Calculated properties

Calculations on Al on Si's site next to Al on Si's site in Si2N2O (Cmc21) (charge 0, spin 1, about C1 symmetry, nucleus: Al with 1 O at 1.70 Å and 3 N at 1.81 to 1.87 Å, part of the defect, 1.87 Å from the atom with the most spin) with PBEsol on HSE06 geometries yield a ²⁷Al quadrupolar coupling constant of 5.07 MHz and a net unpaired spin inside the atomic Voronoi polyhedron of -0.001 electrons.

With r2SCAN on r2SCAN+rVV10 geometries, we obtain for Zn_In-substituted γ-InSe (R3m) at an Zn fraction of 6.25% on the In site, 1.1×10²¹ cm⁻³ (bulk layered material, dopants in the neutral charge state, periodically repeated, on the site beside 3 Se and 1 In below the midplane of its layer (along z), pristine-host r2SCAN+rVV10 cell, 3m point symmetry, without SOC) (remark: not checked against measurements; another form is close in energy, and other methods may prefer it) a shift of the valence band maximum on doping, referenced to the host atomic cores of 0.181 eV, a spectral weight retained by the valence band edge of 93 %, a Zn-projected weight of the valence-band edge of 2.2 %, a spin splitting at the top of the valence band (E$_{minority}$ − E$_{majority}$) of 0.053 eV, a dopant-induced CB edge shift (host-core reference) of 0.093 eV and an unfolded weight at the conduction band edge E$_c$ of 96 %.

Calculations on vapor-phase HBr addition to OsO$_4$ producing OsO$_3$(OH)Br with transition-state theory with Eckart tunneling on PBE0-D3(BJ)//ωB97X-D3(BJ) (remark: not checked against measurements; may be far slower at low pressure) yield a log₁₀ of the rate coefficient in cm³ molecule⁻¹ s⁻¹ at 100 °C in the high-pressure limit of -22.5, a log₁₀ of the rate coefficient in cm³ molecule⁻¹ s⁻¹ at 200 °C in the high-pressure limit of -20.4, a log₁₀ of the rate coefficient in cm³ molecule⁻¹ s⁻¹ at 300 °C in the high-pressure limit of -19.0 and a log₁₀ of the rate coefficient in cm³ molecule⁻¹ s⁻¹ at 400 °C in the high-pressure limit of -18.0.

Calculations on adsorbed HCOOH splitting into adsorbed HCO and OH on Rh(111) predosed with 1.9 (Cp) per nm² (surface cell area 1.57 nm²) with RPBE//rev-vdW-DF2 (remark: any barrier to entering the layer is left out) yield an E$_a$,app (from the gas-phase reactant) of 0.86 eV.

With PBEsol on r2SCAN+rVV10 geometries, we obtain for a freestanding (111)-oriented HfO$_2$ thin film 6 cation layers thick, cut from the ferroelectric orthorhombic Pca2_1 phase (polar axis c, with 1 × (OH⁻ added on the positive face and H⁺ added on the negative face), doped with 1 La for Hf and 1 interstitial H per 45 Å² cell, dopants in the outermost cation layer at the polarization's negative face) (remark: the same calculation in r2SCAN+rVV10 missed its lab check) an energy of segregation from the slab's innermost layers (negative when energetically favourable) of -2.171 eV per La.

With PBEsol on HSE06 geometries, we obtain for the Hf$_{Si}$–Hf$_{Si}$ complex in β-Si$_3$N$_4$ (charge -1, spin 1/2, about C1 symmetry, nucleus: Si with 4 N at 1.64 to 1.74 Å, 3.1 Å from the atom with the most spin) (remark: the isotropic part lacks core polarization) an isotropic hyperfine constant a(²⁹Si) of -65.1 MHz and an anisotropic HF interaction constant b for ²⁹Si (defined by A∥ = a + 2b) of -3.09 MHz.

Calculations on a C atom (bonded to H, O and 2 C; one of 4 alike) of intact adsorbed Ti(OiPr)4 on clean Ru(0001) (0.63 nm⁻² coverage) with PBEsol ΔSCF on r2SCAN+rVV10 geometries (remark: its lab check passed, but had no case like this) yield a C 1s core-level binding energy (CLBE, Fermi-level reference, aligned to one measured peak) of 286.11 eV.

Calculations on a Ga atom (bonded to 4 O and 1 H; to 4 O without the defect; 1.78 Å from the defect) at an O vacancy holding one H (charge +1; as H on metal; the missing O was bonded to 3 Ga; nearest metals Ga at 1.8 Å, Ga at 2.2 Å, Ga at 2.3 Å, Ga at 3.1 Å and Ga at 3.6 Å) in Ga$_2$O$_3$ (amorphous) with r2SCAN (remark: such values missed their lab check; a learned potential made the glass) yield a ⁷¹Ga quadrupolar coupling constant C_Q of -26.4 MHz and a η (EFG) of 0.35.

With r2SCAN with half a core hole, we obtain for an O atom (neighbours Ga at 1.82 Å (which has 4 O), Zn at 2.05 Å (4 O), Zn at 2.12 Å (5 O), In at 2.18 Å (5 O); 2.57 Å from the defect) at an O vacancy (charge 0; the missing O was bonded to 2 In and 1 Ga; nearest metals In at 1.7 Å, In at 1.8 Å, Ga at 2.4 Å, In at 3.0 Å and Ga at 3.4 Å) in amorphous In-Ga-Zn oxide (In:Ga:Zn = 3:2:1) (1 eV broadening, energy scale calibrated to ZnO's measured peak) (remark: such values missed their lab check; a learned potential made the glass) a rising-edge energy at 0.25 Mb in the O K-edge absorption spectrum of 531.94 eV, an intensity-weighted mean energy of the O K-edge absorption (528–548 eV) of 538.84 eV, an oxygen K-edge absorption peak energy (1st of 2 peaks) of 537.7 eV and an O K-edge XAS peak position (peak 2 of 2) of 545.2 eV.

With optB88-vdW//rev-vdW-DF2, we obtain for CH$_3$F* → CH$_3$* + F* on the Si/Ti-terminated C54-TiSi$_2$(131) surface (lattice parameters a < b < c) (remark: not checked against measurements) a ΔE$_{rxn}$ (species adsorbed separately) of -2.20 eV.

Calculations on solid Cr(C6H9)(C5H5)(CO)2 (C6H9 has SMILES C1=CCCC[CH-]1) (P21/c phase, molecular solid, 4 formula units in each primitive cell) with r2SCAN-D4//rev-vdW-DF2 (remark: the same calculation in rev-vdW-DF2 missed its lab check on differences between like compounds; melting and decomposition are ignored; this method overstates metal-organics' vapor pressures, on average over tenfold) yield a common logarithm of the equilibrium vapor pressure in Pa at 25 °C of 0.2, a common logarithm of the equilibrium vapor pressure in Pa at 50 °C of 1.4, a common logarithm of the equilibrium vapor pressure in Pa at 100 °C of 3.3, a common logarithm of the equilibrium vapor pressure in Pa at 150 °C of 4.8 and a T$_{sub}$ at a vapor pressure of 1 Torr of 340 K.

With harmonic transition-state theory on RPBE//rev-vdW-DF2, we obtain for the reaction Co(CH$_2$CHCH$_2$)(CO)$_3$* → Co(CO)$_3$* + CH$_2$CHCH$_2$* on Co/Si-terminated CoSi(100) precovered with 5.1 I per nm² (surface cell area 1.56 nm²) (remark: any barrier to entering the layer is left out; may be too fast, as any rise to the separated fragments isn't counted) a log10 of the probability of reaction per impinging gas molecule at 300 °C, provided the layer does not block it of -32.9.

With transition-state theory on HSE06-D3(BJ)//r2SCAN+rVV10, we obtain for the etch step Cl2(g) → Cl (on 1 Ge) + Cl (on 1 O) (Cl2 breaking its Cl-Cl bond) on rutile-structured GeO$_2$ (110) surface without adsorbates (1.07 nm² surface cell) (remark: not checked against measurements; sensitive to the slab's thickness) a log10(r/s⁻¹) for barrier crossing per vacant site from the gas at 1 Torr and 25 °C of -7.9, a log10(r/s⁻¹) for barrier crossing per vacant site from the gas at 1 Torr and 250 °C of -3.9, a log10(r/s⁻¹) for barrier crossing per vacant site from the gas at 1 Torr and 600 °C of -1.6, a log10(k/s⁻¹) for barrier crossing from the adsorbed state at 25 °C of -6.0, a log10(k/s⁻¹) for barrier crossing from the adsorbed state at 250 °C of 1.5 and a log10(k/s⁻¹) for barrier crossing from the adsorbed state at 600 °C of 5.5.

Calculations on Pd$_2$Si (P-62m) (Fe$_2$P-type, uniaxial tension along [0001], other stress components relaxed) with r2SCAN (remark: past the first instability in r2SCAN) yield a bond distance r_Pd–Si (bond with the largest elongation, ε$_{tensile}$ = 27.5%) of 2.730 Å, a bond distance r_Pd–Si (bond with the largest elongation, ε$_{tensile}$ = 30%) of 2.762 Å, a bond distance r_Pd–Si (bond with the largest elongation, ε$_{tensile}$ = 32.5%) of 2.794 Å, a bond distance r_Pd–Si (bond with the largest elongation, ε$_{tensile}$ = 35%) of 2.828 Å, a bond distance r_Pd–Si (bond with the largest elongation, ε$_{tensile}$ = 37.5%) of 2.861 Å and a bond distance r_Pd–Si (bond with the largest elongation, ε$_{tensile}$ = 40%) of 2.896 Å.

Calculations on Si on La's site next to Si on La's site in hexagonal La2O3 (P-3m1) (charge 0, C1 but nearly Cs symmetry, local vibrational mode: the 6th highest of 6, mainly a stretch of O-Si) with r2SCAN (remark: its lab check passed, but had no case like this) yield a vibrational isotope shift Δν in the harmonic approximation with both Si atoms of the complex changed from ²⁸Si to ³⁰Si of -8.1 cm^-1 and a Δω$_{harm}$ (¹⁶O → ¹⁸O at an O site 1.72 Å from the defect Si) of -21.3 cm^-1.

With PBE0-D3(BJ)/SMD//B3LYP-D4, we obtain for the splitting of the germanium model compound GeH$_2$(GeH$_3$)-GeH$_3$ at the Ge-Ge bond by the HF$_2$⁻ anion in water (direct reaction in 1 M etchant without forming an adduct, 6 extra explicit solvent waters) (remark: this method missed its lab check; no saddle was found, so a constrained structure stands in for it) a Gibbs energy of the first transition state relative to the separated reactants, Ge-F forms, Ge-Ge breaks and 2 H transfers, 25 °C of 155.9 kJ mol⁻¹.

With DD-PBE0 on HSE06 geometries, we obtain for Cl on O's site next to Zn on Al's site in alpha-Al2O3 (R-3c) (charge +1, spin 1/2, about C1 symmetry, nucleus: Zn with 3 O at 1.84 to 1.90 Å and 1 Cl at 2.41 Å, part of the defect, 2.77 Å from the atom with the most spin) a quadrupole coupling constant of ⁶⁷Zn of 54.0 MHz and a net unpaired spin inside the atomic Voronoi polyhedron of 0.003 electrons.

Calculations on the reaction Ir(acac)3* → Ir(CH3C(O)CC(CH3)O)(acac)2* + H* on Ir(111) precovered with 3.1 C2H5 per nm² (1.61 nm² cell, acac: acetylacetonate) with harmonic transition-state theory on optB88-vdW//rev-vdW-DF2 (remark: the same calculation in rev-vdW-DF2 missed its lab check on clean surfaces' barriers; the barrier may be too high, as the path starts above the reactants' lowest state; any barrier to entering the layer is left out; may be too fast, as any rise to the separated fragments isn't counted) yield a log10 of the probability of reaction per impinging gas molecule at 300 °C, provided the layer does not block it of -3.5.

With PBEsol ΔSCF on HSE06 geometries, we obtain for an Al atom (bonded to 4 O at 1.69 to 1.82 Å; 3.3 Å from the defect's centre; 2.7 Å into the amorphous Al2O3 from the interface) at a Si dangling bond (backed by two Si and one O) with P in place of the Si (charge 0; 0.5 Å into the Si from the interface) in a stack of Al$_2$O$_3$ film on the Si(001) substrate (remark: atoms' shifts narrowly missed their lab check; one small model of the interface; the frozen core made Al's shifts 12% off in test molecules) an E$_B$(Al 2p, with defect) − E$_B$(Al 2p, same atom without defect) of -0.08 eV, a ΔE$_B$^initial(Al 2p) vs. the same atom without the defect of -0.04 eV and an Al 2p ΔBE, final-state part (with defect minus without, same atom) of -0.04 eV.

With B3LYP-D4/C-PCM, we obtain for the transition state in the aqueous cleavage of the Ge-Ge bond of GeH2(GeH3)-GeH3 (a cluster model of germanium) by water (no further explicit waters, etchant at 1 mol/L, direct path with no adduct; at this point: Ge-O forms, Ge-Ge breaks and H transfer) a d(Ge–Ge) for the bond to the leaving group of 3.090 Å, an unsigned wavenumber of the imaginary mode of 186 cm^-1, a Ge-O distance (forming bond) of 2.060 Å and an angle between the incoming and leaving groups at the reaction center of 74 degrees.

With RPBE on r2SCAN geometries, we obtain for a vanadium-on-Mo substitution in MoP (P-6m2) (element-rich limits at μ$_i$ = μ$_i$(pure element) or where a vacancy formation energy reaches zero, other compounds neglected) (remark: not checked against measurements) a solution energy of V under Mo-rich conditions, relative to bulk V of -0.33 eV and a solution energy of V under P-rich conditions, relative to bulk V of -1.58 eV.

Calculations on an N atom (bonded to 2 C and Si, and to Hf of the surface) of intact adsorbed SiH2(NMe2)2 on amorphous HfO2 with 6.7 OH per nm² (coverage 0.84 per nm²) with HSE06 ΔSCF on r2SCAN+rVV10 geometries (remark: not checked against measurements; one small patch, and a learned potential made the glass) yield a core-level N 1s binding-energy shift (relative to N bonded to 2 C and Si in gaseous SiH2(NMe2)2) of -0.42 eV.

Calculations on one chlorine atom introduced into the amorphous Ta$_{50}$C$_{25}$N$_{25}$ structure (in one cell, at the highest saddle of the easiest endless path, with nearby atoms Ta 2.29, Ta 2.32, C 2.40, Ta 2.41, C 2.54, C 2.59, N 2.59, C 2.62 Å away, without zero-point energy) with r2SCAN (remark: not checked against measurements; for H in metallic glasses such barriers are mostly above the measured ones; a learned potential made the glass) yield an E$_a$,perm (per atom, vs. Cl$_2$ gas) of 4.40 eV.

Calculations on V$_{Sc}$-mediated Mg$_{Sc}$ diffusion in cubic Sc$_2$O$_3$ (Ia-3) (path: the lowest for long-range travel, charge -4) with HSE06 (remark: the pair may not be bound; a rival form or path lies close; not checked against measurements) yield a lowest principal value of the migration dipole tensor, P$_{saddle}$ − ⟨P$_{ground}$⟩ with the ground state averaged over its orientations (positive when it dilates the lattice) of -4.1 eV, a ΔP$_2$ (ΔP$_1$ ≤ ΔP$_2$ ≤ ΔP$_3$), principal values of the saddle-point elastic dipole minus the orientation-averaged ground-state dipole, positive = expansive of 4.4 eV and a maximum eigenvalue of the elastic dipole difference P$_{saddle}$ − ⟨P$_{gs}$⟩, with ⟨ ⟩ the average over orientations (positive = expansive) of 11.8 eV.

Calculations on Fe diffusing by the vacancy mechanism in Mo$_2$C (Pbcn) (substituting for Mo, with an Mo vacancy partner, cell setting a < c < b) with RPBE on r2SCAN geometries (remark: not checked against measurements; activation energies built on it missed their lab check) yield a migration energy along [100] of 2.67 eV, an E$_m$ (3D), upper bound of 2.70 eV and a highest saddle-point energy for solute jumps, relative to the most stable solute–vacancy pair of 1.85 eV.

With rev-vdW-DF2//r2SCAN+rVV10, we obtain for the ligand transfer F* + AlH(CH3)2 → H* + AlF(CH3)2, which hands H to a top Si atom (originally bonded to 3 O and 1 F) on amorphous SiO$_2$ (4.1 F nm⁻²) (1.45 nm² surface cell) (remark: r2SCAN+rVV10 missed its lab check on barriers; a higher saddle may lie on the way; one patch of a glass that a learned potential made; the surface is metastable, as it has a lower form) an E$_a$ from the adsorbed state of 0.34 eV, a transition state energy with respect to the separated reactants of -0.23 eV, a reverse reaction barrier with the products still adsorbed of 0.50 eV and a maximum energy climb along the path through desorption, from any state to a later one of 0.34 eV.

With PBEsol (partly with r2SCAN force constants) + T-matrix and Boltzmann transport, we obtain for the Mn$_{Zn}$ defect in GaInZnO$_4$ (R3m) (ordered approximant, 1e20 defects/cc, each with charge +1 and 4 unpaired e⁻, excl. free-carrier scattering, directional avg.) (remark: the same calculation in r2SCAN missed its lab check on dopants that give free carriers; leaves out scattering by the defect's spin or reorientation; the real, disordered material conducts heat much less well) a lattice thermal conductivity at 300 K with defect scattering from the mass difference only of 22.6 W m-1 K-1.

With PBEsol on HSE06 geometries, we obtain for the La$_{Zr}$–Si$_{Zr}$ complex in monoclinic ZrO$_2$ (charge 0, spin 1/2, about C1 symmetry, nucleus: Zr with 7 O at 2.08 to 2.27 Å, 2.27 Å from the atom with the most spin) (remark: a lower, rearranged state exists; the isotropic part lacks core polarization) a ⁹¹Zr anisotropic hyperfine coupling constant b (A∥ = a + 2b) of -0.20 MHz.

With harmonic transition-state theory on rev-vdW-DF2, we obtain for (CH$_3$)$_3$CNH$_2$* → CH$_3$C(CH$_2$)(CH$_3$)NH$_2$* + H* on Mo(110) precovered with 10.7 F/nm² (surface cell area 1.12 nm²) (remark: this method missed its lab check on clean surfaces' barriers; the layer rearranges into a higher form than its reference, and a lower one may exist; the layer has a lower arrangement that the search missed; may be too fast, as any rise to the separated fragments isn't counted) a log10 of the forward rate constant in s⁻¹ at 200 °C of 4.1, a log10 of the forward rate constant in s⁻¹ at 300 °C of 5.5 and a log10 of the forward rate constant in s⁻¹ at 400 °C of 6.4.

With HSE06 on r2SCAN geometries, we obtain for an O atom (bonded to 3 Ga and 1 Zn; 2.62 Å from the defect) at interstitial H (charge -1; as H on metal; nearest metals Ga at 1.6 Å, Ga at 2.5 Å, Ga at 2.9 Å, Ga at 3.0 Å and Ga at 3.2 Å) in amorphous gallium zinc oxide with an atomic Ga:Zn ratio of 2:1 (remark: such values missed their lab check; a learned potential made the glass; usually not the lowest form at this charge) a C_Q(¹⁷O) of 2.16 MHz.

With rev-vdW-DF2, we obtain for a 3-atom Pt cluster on monolayer 1T-PtSe2 (lowest form found, unreacted with the surface) (remark: the same calculation in r2SCAN+rVV10 missed its lab check; rests on an intact structure that is metastable against reacting with the surface) a cluster binding energy per atom vs. separated adatoms on the surface (positive = bound) of 0.57 eV, an energy cost of splitting off one atom as an isolated adatom of 1.12 eV and an E/atom above the bulk metal of 2.11 eV.

With r2SCAN ΔSCF, we obtain for a Zn atom (neighbours O at 1.91, 1.92, 2.00 and 2.03 Å; nearest metal Ga at 2.77 Å; 3.78 Å from the defect) at interstitial H (charge +1; as a hydroxyl; nearest metals Ga at 2.3 Å, In at 2.7 Å, In at 2.7 Å, In at 2.9 Å and In at 2.9 Å) in a-InGaZnO (In:Ga:Zn = 3:1:2) (remark: not checked against measurements; a learned potential made the glass; includes a lasting rearrangement of the glass; without the cell's charged background, about 0.2 eV higher per unit of positive charge) a ΔE$_B$(Zn 2p) with respect to the pristine-film Zn average of -0.04 eV.